DFT results

[PET-OMat-S (machine-learned potential)] orthorhombic NbTaCN (Pmm2, no. 25), uniaxial strain ε = +2% along [010]: average volume per atom = 11 Å^3/atom
[PW91] GeBi2Te4, free-standing 2D crystal, uniaxially strained by -1% along a shortest lattice vector (remark: doubtful): hole effective mass (harmonic mean over directions) = 0.399 m_0